one Mo atom on suspended single-layer 1T-HfS$_2$ with a closest-spaced pair of V_S, one per face (where it lands) was studied in r²SCAN+rVV10 (remark: this method missed its lab check), where its magnitude of z relative to the sheet midplane equals 1.60 Å.
lone Ga atom on a substrate-free pristine InSe single layer (at the transition state for passing through) was studied in r²SCAN+rVV10, where its magnitude of z relative to the sheet midplane equals 0.07 Å, its q$_{Bader}$(Ga) equals 0.09 e, its local magnetic moment on the Ga atom from Hirshfeld partitioning equals 0.14 μB, its total magnetic moment equals 1 μB, its r$_{min}$(Ga–In) equals 2.65 Å and its ΔE$_{def}$(sheet) equals 2.09 eV.